Calculated properties

Au2AgGa (space group P4/mmm), on the lattice of Pd2AgGa; r2SCAN+rVV10; in-plane ρλ product: 8.202 10⁻¹⁶ Ω m²; ρλ along the c-axis: 9.677 10⁻¹⁶ Ω m²
Y2TeSe (space group P4mm); PBEsol; in-plane ρλ product: 14.61 10⁻¹⁶ Ω m²; ρλ along the c-axis: 28.35 10⁻¹⁶ Ω m²